We ran PET-OMat-S (machine-learned potential) on ordered CuCo2Sn0.75Si0.25 (space group No. 166) (at a pressure of 8 GPa) and found that its atomic volume is 12.0 Å³ per atom.